cubic CuAu(110) surface [Pm3̄m], 6.5 Å thick film / GGA-PBEsol (remark: doubtful) / vacuum work function 5.1 eV